Calculations on a sheet of NbPtS4 (+1.2% biaxial strain in its plane) with GFN1-xTB (tight binding) (remark: doubtful: the average over energy may be far from the value at the Fermi level itself, and can even change the other way) yield a density of states within about 0.2 eV of the Fermi level of 0.753 states/eV per atom.

Calculations on monoclinic ZrWO5 [Pm] (+2% (001) biaxial strain) with PET-MAD-S 1.6 (machine-learned potential) yield an energy relative to the unstrained cell of 8.880 meV/atom and a mean in-plane stress, positive in tension of 5.119 GPa.

Calculations on monoclinic CoPtNi2Si4 [Pm] with TPSS yield a density of states within about 0.2 eV of the Fermi level of 0.283 states/eV per atom.

Calculations on rhombohedral Ta2Nb3N5 [R-3m] with PW91 yield a density of states within about 0.2 eV of the Fermi level of 0.463 states/eV per atom.

With PET-OMat-S (machine-learned potential), we obtain for CoRu3GeSi3 [Pm] a volume of 14 Å³ per atom.

With DFT (PBE), we obtain for ZrTiGe2 [Amm2] (+0.75% uniaxial strain along [100]) a longest distance from Ge to its first shell of neighbours of 3.255 Å and a mean transverse strain of -0.323 %.

Calculations on tetragonal Sr2TiRuO6 [P4/mmm] (+1.5% (001) biaxial strain) with DFT (PBE) yield a volume of 13 Å³ per atom.

With DFT (PBE), we obtain for D022 TiAl3 a density of states within about 0.2 eV of the Fermi level of 0.440 states/eV per atom and a mean Fermi velocity of 4.599 10⁵ m/s.

With PET-OMat-S (machine-learned potential), we obtain for Pb2TeS [P-4m2] a volume of 42 Å³ per atom.

Calculations on Cd2SeTe [R3m] (+1.5% biaxial strain in the (0001) plane) with DFT (PBEsol) yield a lattice constant a of 4.518 Å, a lattice constant c of 21.52 Å, a density of 5.651 g/cm³, a mean distance to the nearest neighbour of 2.694 Å, a shortest distance from Te to its first shell of neighbours of 2.790 Å and a longest distance from Te to its first shell of neighbours of 2.814 Å.

Calculations on rhombohedral In2Al3As5 [R3m] (-4.5% (0001) biaxial strain) with DFT (PBEsol) yield a strain normal to the (0001) plane of 2.723 %.

Calculations on InGa2B3N6 [P3m1] with PET-MAD-S 1.6 (machine-learned potential) yield a bulk modulus of 227 GPa.

With DFT (PBEsol), we obtain for trigonal Al3NP2 [P3m1] a lowest optical phonon at the zone centre (negative if imaginary) of 86.74 cm⁻¹.

With DFT (PBE), we obtain for monoclinic InGaAlN3 [Cm] (+2% strain applied along the [100] axis) a volume of 13 Å³ per atom.

With r2SCAN meta-GGA, we obtain for gamma-Ge3N4 [Fd-3m] a shear modulus (Hill average) of 181.9 GPa, a Young's modulus (Hill average) of 438.3 GPa, an elastic constant C11 of 404.2 GPa, an elastic constant C12 of 168.7 GPa and an elastic constant C44 of 243.5 GPa. Experiment gives it a shear modulus of 141 GPa (γ, spinel, nanoindentation).

Calculations on gamma-Li3PO4 with DFT (PBEsol) yield a theoretical band gap of 5.8 eV. Measurements on it find a band gap of 8.0 eV (γ, single crystal).